First-principles data

Fe4HfPd in F-43m, no. 216, neutral Fe monovacancy, 24-atom supercell, elemental reference states by PBEsol => formation energy 1.92 eV
Cd5SSeTe3 in R3m, (11-20) surface, 4.4 Å film by r2SCAN => electron affinity 3.43 eV